Ba2 Cl3 F1 in Pn-3m | DFT-PBEsol | D_calc 3.819 g cm⁻³ | average nearest-neighbor distance ⟨d_NN⟩ 3.045 Å | lattice parameter along the a axis 7.033 Å | mean bond length at the F site for 4-fold coordination 3.045 Å | mean bond length at the Cl site for 4-fold coordination 3.045 Å